{"formula": "Hf₂Ti₅N₇", "sg": "C2/m", "case": "C2/m site ordering, fraction of unlike pairs = 48%", "xc": "DFT (r2SCAN)", "mass density [g/cm³]": 8.080, "average nearest-neighbor distance ⟨d_NN⟩ [Å]": 2.121, "a [Å]": 9.708, "unit-cell edge length b [Å]": 4.339, "c lattice constant [Å]": 6.847, "lattice parameter β (conventional cell) [degrees]": 98.24}
{"formula": "SrCaHf₂O₆", "sg": "I-42m", "case": "-3.6% (001) biaxial strain, out-of-plane dimension fixed", "xc": "DFT (r2SCAN)", "energy relative to the unstrained structure [meV atom⁻¹]": 42.86, "average in-plane stress (tensile positive) [GPa]": -15.60}
{"formula": "InAlN₂", "sg": "P3m1", "case": "under biaxial strain of +0.8% in the (0001) plane", "xc": "DFT (PBEsol)", "atomic volume [Å^3/atom]": 13}
{"formula": "Mg2Ti3O8", "sg": "P63mc", "case": "+1.5% uniaxial strain along [0001]", "xc": "rigid-ion Morse (force field)", "atomic volume [Å^3/atom]": 11}
{"formula": "GaVS₄", "sg": "Cmcm", "case": "under biaxial strain of +1.6% in the (001) plane", "xc": "DFT (PBEsol)", "energy relative to the unstrained structure [meV atom⁻¹]": 3.124, "average in-plane stress (tensile positive) [GPa]": 1.567}
{"formula": "Ti₄MoCN₄", "sg": "Imm2", "case": "uniaxial [010] strain of +2.25%, laterally clamped", "xc": "DFT (PBE)", "DOS near E_F (about ±0.2 eV) [states/eV per atom]": 0.491, "energy relative to the unstrained structure [meV atom⁻¹]": 8.818, "applied uniaxial stress (σ > 0 for tension) [GPa]": 11.77}
{"formula": "MgZnO₂", "sg": "P4/mmm", "case": "-3% axial strain in the [100] direction", "xc": "PET-OMat-S (machine-learned potential)", "atomic volume [Å^3/atom]": 10}
{"formula": "YScSi₂O₇", "sg": "C2", "xc": "DFT (LDA)", "average electron effective mass [m_e]": 1.90}
{"formula": "Al₂PAs", "sg": "R3m", "case": "+2.25% (11-20) biaxial strain, out-of-plane dimension fixed", "xc": "HSE06@PBE", "calculated smallest direct gap [eV]": 2.689}
{"formula": "Cr₃TaNb₂C₆", "sg": "P-6", "xc": "DFT (r2SCAN)", "DOS near E_F (about ±0.4 eV) [states/eV per atom]": 0.393}
{"formula": "Ga3Al2InSb6", "sg": "Cm", "case": "-1.6% uniaxial strain along [100]", "xc": "DFT (PBEsol)", "a [Å]": 6.119, "unit-cell edge length b [Å]": 17.09, "c lattice constant [Å]": 6.023, "mass density [g/cm³]": 6.569, "average nearest-neighbor distance ⟨d_NN⟩ [Å]": 2.833, "shortest In–X distance (X in the first shell) [Å]": 2.923}
{"formula": "disodium metasilicate", "sg": "Cmc2₁", "case": "under biaxial strain of +2% in the (010) plane", "xc": "DFT (PBEsol)", "remark": "doubtful", "directionally averaged hole effective mass (harmonic mean) [m_e]": 3.234}
{"formula": "PHF₂", "sg": "P2₁2₁2₁", "case": "+2% (001) biaxial strain, out-of-plane dimension fixed", "xc": "PBE0@PBE", "calculated smallest direct gap [eV]": 5.155}
{"formula": "NbFe3", "sg": "Fm-3m", "xc": "DFT (PBEsol)", "formation energy per atom [eV/atom]": -0.1}
{"formula": "GeSb2Te4", "case": "sheet", "xc": "DFT (PBE)", "average electron effective mass [m_e]": 0.09}
{"formula": "calcite-type magnesium carbonate", "xc": "GLLB-SC", "calculated smallest direct gap [eV]": 8.904}